DFT results

LaTa$_{2}$Ru$_{3}$ (P4/mmm), neutral lanthanum-site vacancy, 24-atom simulation cell by HSE => electronic DOS in a window of about ±0.4 eV centered on the Fermi energy 0.459 states/eV per atom
MgAg2Sn (P4/mmm) by r²SCAN => electronic DOS in a window of about ±0.4 eV centered on the Fermi energy 0.282 states/eV per atom
cubic perovskite SrSiO$_{3}$, molybdenum replacing silicon, substitution level 1/8 by GGA-PBEsol (remark: doubtful) => computed largest spacing between adjacent energy levels near the Fermi level 1.813 eV
BaCa$_{2}$Au$_{2}$ (Cmc2$_{1}$), neutral gold-site vacancy (7-fold site), 30-atom supercell, elemental reference states by HSE (remark: doubtful: it includes the strain energy of another functional's geometry) => formation enthalpy 1.41 eV
Nb$_{8}$Au(100) surface (I4/mmm), 19.3 Å thick by optB88-vdW => WF 4.04 eV
ZrMoAl$_{6}$ (P4/mmm), niobium replacing zirconium, substitution level 1/4 by r²SCAN+SOC => electronic DOS in a window of about ±0.4 eV centered on the Fermi energy 0.322 states/eV per atom
scheelite-type CaMoO$_{4}$, ruthenium replacing molybdenum, substitution level 1/4 by r²SCAN => substitution energy 5.77 eV
Sr$_{2}$Ni$_{3}$, (100)-oriented slab, thickness ≈ 8 Å, Eu substituted for the outermost Sr by r²SCAN (remark: doubtful: the cells may be in different spin or electronic states, so their differences needn't come from the stated change) => electronic DOS in a window of about ±0.2 eV centered on the Fermi energy 1.315 states/eV per atom
La$_{3}$AuZn$_{2}$(110) surface (P4/mmm), 5.3 Å thick by HISS => WF 2.86 eV
B8PAs6Sb (Cm), neutral As vacancy (site 4 of 6), 32-atom cell by MS-PBEl => total spin moment m$_{s}$ of the cell 1 μ_B, largest single-site spin moment (m$_{max}$) 0.181 μ_B
WTi$_{2}$Si$_{2}$C$_{5}$ (R3m), boron replacing carbon (site 3 of 5), substitution level 1/20 by HSE => substitution energy 1.90 eV
YInAl$_{4}$N$_{6}$ (Cm), germanium replacing aluminum (site 1 of 2), substitution level 1/12 by r²SCAN => length of lattice vector a 5.723 Å, unit cell dimension b 9.983 Å, lattice constant c 5.152 Å, ⟨d⟩ from the doped site to its 4 NNs 1.864 Å, relative change in volume per atom 1.017 %
BaLaTe2 (R-3m), (10-10) surface, 4.0 Å film by HSE => computed E$_{g}$ 0.00 eV
AuAg$_{3}$ (C2/m), neutral silver-site vacancy (next to 8 Ag and 4 Au), 36-atom simulation cell by r²SCAN => average outward breathing displacement of the defect's nearest neighbours -0.042 Å, max. displacement of host atoms 0.065 Å
HgZn3Te4 (Cm), (010) surface, 6.5 Å film by BEEF-vdW => IP 5.39 eV
SnZrS3 (Pnma), (010) surface, 3.7 Å film by GGA-PBEsol => IP 6.26 eV
HfTiSi (P-62m), (10-10) surface, 18.0 Å film by r²SCAN+SOC => WF 3.84 eV
Cu3N (Pm-3m), As substituting for Cu, 8.33% As by r²SCAN => ⟨d⟩ from the doped site to its 2 NNs 2.217 Å, relative change in volume per atom 3.999 %
L12 VPt$_{3}$, tungsten replacing platinum, substitution level 1/24 by HSE (remark: doubtful: the cell isn't fully relaxed) => electronic DOS in a window of about ±0.4 eV centered on the Fermi energy 0.423 states/eV per atom, spin polarization P close to the Fermi level 15.82 %, total spin moment m$_{s}$ of the cell 13.18 μ_B, largest single-site spin moment (m$_{max}$) 1.913 μ_B
Be$_{2}$Hf(11$\bar{2}$0) surface (P6/mmm), 5.6 Å thick by LDA => WF 4.47 eV
ZrGeO$_{4}$ (C2/c), iridium replacing germanium, substitution level 1/4 by GGA-PBEsol => computed occupied-unoccupied gap 0.037 eV
ordered Zr$_{0.5}$Ti$_{1.5}$NbSb (I4mm) by r²SCAN => volume 18.9 Å³/atom
MgNb2S4 (Pnnm) by r²SCAN => formation energy from the elements -1.47 eV per atom
Rb$_{2}$Cd$_{2}$OSe$_{2}$(010) surface (C2/m), 8.5 Å thick by GGA-PBEsol => surface energy γ 0.43 J m⁻²